the reaction Hf(CH3O)(MeCp)2(CH3)* + H* → Hf(MeCp)2(CH3)* + CH3OH* on Si-terminated HfSi(210) (axes b < c < a) | rev-vdW-DF2 (remark: this method missed its lab check) | Ea relative to separately adsorbed reactants 1.69 eV
elementary step AlH3(ads) + CuI(ads) → AlH3I(ads) + Cu(ads) on η2-CuAl(001) (Al/Cu termination, axes b < c < a) | RPBE//rev-vdW-DF2 | Ea relative to separately adsorbed reactants 0.88 eV
bimolecular surface reaction of Zn(C2H5)2 and WCl5 adsorbates to Zn(C2H5)2Cl and WCl4 adsorbates on the (110) face of tungsten | rev-vdW-DF2 (remark: this method missed its lab check; only an estimate, as no saddle converged; the top lies below the separated reactants or products) | Ea relative to separately adsorbed reactants 0.53 eV
the reaction Mo(PhEt)2* + O* → Mo(PhEt)* + cyclo[C(CH2CH3)CHCH(O)CHCHCH]* on Mo(111), PhEt: ethylbenzene | r2SCAN+rVV10//rev-vdW-DF2 (remark: the same calculation in rev-vdW-DF2 missed its lab check; an adsorbate's ring lies on the surface, and has nearly left its metal; the barrier may be far too high, as the path may not begin at the reactant's lowest pose; only an estimate, as no saddle converged) | Ea relative to separately adsorbed reactants 0.49 eV
the reaction Ni(Me-amd)2* + H* → Ni(Me-amd)* + HMe-amd* on Ni/Si-terminated NiSi(010) (axes b < a < c), HMe-amd: N,N'-dimethylacetamidine, Me-amd: N,N'-dimethylacetamidinate | optB88-vdW//rev-vdW-DF2 (remark: the same calculation in rev-vdW-DF2 missed its lab check; the surface itself rearranges; only an estimate, as no saddle converged) | Ea relative to separately adsorbed reactants 0.90 eV
the reaction C6H6* + O* → cyclo[CCHCHCHCHCH]* + OH* on Ir(100) | r2SCAN+rVV10//rev-vdW-DF2 (remark: the same calculation in rev-vdW-DF2 missed its lab check) | Ea relative to separately adsorbed reactants 1.11 eV
the reaction Ru(C2H5)Cp(CO)2* + O* → Ru(C2H4)Cp(CO)2* + OH* on Ru(10-11) | RPBE//rev-vdW-DF2 (remark: the barrier may be far too high, as the path may not begin at the reactant's lowest pose; only an estimate, as no saddle converged; further bonds break past the saddle) | Ea relative to separately adsorbed reactants 1.44 eV
the reaction Rh(acac)2* + H* → Rh(acac)* + Hacac* on Rh(100), Hacac: acetylacetone (enol), acac: acetylacetonate | RPBE//rev-vdW-DF2 (remark: the saddle is only one stage's, and another may be higher; DFT didn't follow the whole path) | Ea relative to separately adsorbed reactants 0.91 eV
RuH* + H* → Ru* + H2* on RuAl(110) (mixed Al/Ru termination) | r2SCAN+rVV10//rev-vdW-DF2 (remark: the same calculation in rev-vdW-DF2 missed its lab check; the path's real top is probably higher; only an estimate, as no saddle converged; the slab's lower magnetic state isn't used) | Ea relative to separately adsorbed reactants 1.01 eV
reaction Hf(N(CH3)2)Cp(NH)* + H* → HfCp(NH)* + HN(CH3)2* on Hf/N-terminated HfN(100) | rev-vdW-DF2 (remark: this method missed its lab check; a lower minimum lies just before the saddle) | Ea relative to separately adsorbed reactants 1.96 eV
the reaction Co(EtCp)* + H* → Co* + EtCpH* on Co/Si-terminated CoSi2(110), EtCpH: 1-ethylcyclopentadiene | r2SCAN+rVV10//rev-vdW-DF2 (remark: the same calculation in rev-vdW-DF2 missed its lab check) | Ea relative to separately adsorbed reactants 1.01 eV
MoO(OH)Cl2* + H* → MoOCl2* + H2O* step on the (110) facet of tetragonal-phase MoSi2 with Mo/Si termination | r2SCAN+rVV10//rev-vdW-DF2 (remark: the same calculation in rev-vdW-DF2 missed its lab check; the saddle is only one stage's, and another may be higher; DFT didn't follow the whole path) | Ea relative to separately adsorbed reactants 1.42 eV